Computed values

The (10-10) facet of Ag5Au (space group #189) (17.1 Å film) was studied in HSE, where its workfunction equals 4.05 eV.

Fe2SrO6 (space group #162) was studied in r²SCAN, where its hole eff. mass (directional harmonic avg.) equals 1.473 m₀, its Hill shear modulus equals 49.93 GPa, its Young's modulus E in the Hill approximation equals 130.9 GPa, its elastic tensor component C11 equals 225.8 GPa, its elastic tensor component C12 equals 97.57 GPa and its elastic tensor component C13 equals 72.23 GPa.

Within HSE, the (110) surface of Fe8Zn (space group I4/mmm) (11.9 Å film) (remark: doubtful: it includes the strain energy of another functional's geometry) is found to have an E_surf of 2.19 J/m2.

An Au_Ru center in Ga2Ru2YB (space group #123) (1 in 8) was studied in WC, where its D(E) averaged from about 0.4 eV below to about 0.4 eV above E_F equals 0.418 states/eV per atom.

Within HSE, the (010) surface of Ag2Zn2TeO6 (space group C2/m) (4.6 Å film) is found to have a theoretical band gap of 2.60 eV.

The (100) facet of AlAg2BSe4 (space group #82) (11.5 Å film) was studied in HSE, where its theoretical band gap equals 1.48 eV.

The (100) facet of In3N2P (space group #44) (3.7 Å film) was studied in GGA-PBEsol, where its valence band maximum below the vacuum level equals 5.40 eV.

A neutral Ge_Si center in CuBa2GeSi2 (space group #69) (24-atom cell, from the pure elements) was studied in r²SCAN, where its E_form equals -0.19 eV.

Within r²SCAN, the (11-20) facet of Sn2Zn2SrBa (space group #164) (9.2 Å film) (remark: doubtful: the cells may differ in a second way, such as a distortion that only some of them made, so their differences needn't come from the stated change) is found to have a CBM depth below vacuum of 3.12 eV.

Ga7AlCd6Pt2Sr4 (space group #121) was studied in r²SCAN+SOC (remark: doubtful: it includes the strain energy of another functional's geometry), where its E_mix (ref. Sr2PtCd3Ga4 and Sr2PtCd3Al4, both P-4m2) equals 4.826 meV per atom.

AlCu4La (space group #65) was studied in GGA-PBEsol, where its theoretical band gap equals 0.00 eV.

The (110) facet of MnCrNb2 (space group #225) (10.8 Å film) was studied in MGGAC, where its net spin moment equals 0.53 μB/atom.